With r2SCAN, we obtain for Nb on Hf's site in a stack of amorphous HfO2 between Ru(0001) electrodes (2.5 Å from the electrode's outer plane at interface 1, at a site bonded to 5 O + 3 Ru, 10.5×10¹³ per cm²) (remark: one site in one model; not checked against measurements) a formation energy at the electrode's Fermi level (against bcc Nb and hcp Hf) of 2.40 eV.